{"compound": "4H-SiC", "space_group": "P63mc", "system": "Ti on Si's site next to a vacancy of Si, 4H polytype, charge -3, spin 1/2, on the hexagonal site of Si and the quasi-cubic site of Si, about C1 symmetry, nucleus: Si with 4 C at 1.83 to 1.91 Å, 1.83 Å from the atom with the most spin, the lower in isotropic coupling's size of 2 such", "method": "DD-PBE0 on HSE06 geometries", "net unpaired spin inside the atomic Voronoi polyhedron [electrons]": 0.011}
{"compound": "pristine anatase TiO2(101)", "system": "etch step *TiCl + HCl(g) → *TiCl-Cl + H (on 1 O) (HCl splitting its H-Cl bond; once the site has reacted with 1 HCl), 1.16 nm^2 surface supercell", "method": "r²SCAN+rVV10", "remark": "the saddle covers only a later part of the step", "q_Bader(Ti, reacting atom) at the TS [e]": 2.31, "q_Bader(O, reacting atom) at the TS [e]": -1.12, "q_Bader(Cl, reacting atom) at the TS [e]": -0.51, "q_Bader(H, reacting atom) at the TS [e]": 0.48}
{"compound": "the reaction IrF6* + AlCl2* → IrF5* + AlCl2F* on Al/Ir-terminated IrAl(110)", "method": "optB88-vdW//rev-vdW-DF2", "remark": "this method puts whole depositions too far uphill; the surface itself rearranges", "ΔE_rxn (species adsorbed separately) [eV]": -2.76}
{"compound": "the gas-phase reaction Hf(SiH3)(OMe)3 → Hf(SiH3)(OMe)2 + OMe", "method": "PBE0-D3(BJ)", "remark": "not checked against measurements", "bond dissociation enthalpy at 298 K [kJ/mol]": 499.6, "ΔS(298 K, 1 bar) for the reaction [J/(mol K)]": 181}
{"compound": "polarite (BiPd)", "system": "r2SCAN-relaxed structure, b < a < c", "method": "r²SCAN+SOC + Boltzmann transport with a constant mean free path", "remark": "the same calculation in r2SCAN missed its lab check", "Hall carrier concentration nH at 295 K (from the magnitude of the mean RH) [×10²² cm⁻³]": 3.44, "Hall mobility at 295 K normalized to a 1 nm mean free path [cm²/(V s)]": 1.15}
{"compound": "a Ge dangling bond (backed by three Ge) with added H near the interface of HfO2 on Ge(001)", "system": "0.6 Å into the Ge from interface 2, the lower (001) face of Ge against HfO2", "method": "DFT (r2SCAN)", "remark": "one site in one model; a lower structure may be missing; not checked against measurements", "binding energy of H relative to a free H atom (positive if bound), charge state 0 before and after binding [eV]": 3.14, "E_bind (isolated H atom reference, EF = E_VBM(Ge), > 0 if bound) [eV]": 2.90, "binding energy relative to an isolated H atom with the Fermi level at Ge midgap (positive = bound) [eV]": 2.76, "E_bind (isolated H atom reference, EF = E_CBM(Ge), > 0 if bound) [eV]": 2.63}
{"compound": "SiO2 on Si(001) (model 2)", "system": "Si atom (bonded to 4 Si at 2.32 to 2.38 Å; 2.5 Å from the defect's centre; 1.4 Å into the Si from the interface) at an O vacancy with added H (charge -1; 1.1 Å into the Si from the interface) in a stack", "method": "HSE06 ΔSCF", "remark": "atoms' shifts narrowly missed their lab check; one small model of the interface; the passivant doesn't stay bonded at the defect; the frozen core made Si's shifts 12% too large in test molecules", "XPS binding-energy shift of Si 2p from the same atom's defect-free value [eV]": -1.22}
{"compound": "clean (110) facet of W", "system": "Si2Cl6 adsorbed, simulation cell cross-section 1.13 nm²", "method": "r²SCAN+rVV10", "remark": "a lower, reacted state exists", "change in the cell's dipole moment on adsorption (positive if its positive end points outward) [e Å]": 0.68, "Φ(with adsorbate) − Φ(without adsorbate) [eV]": -1.09, "zero-point energy correction to the adsorption energy [eV]": 0.00, "harmonic adsorption entropy at 250 °C and 1 bar [J/(mol K)]": -175}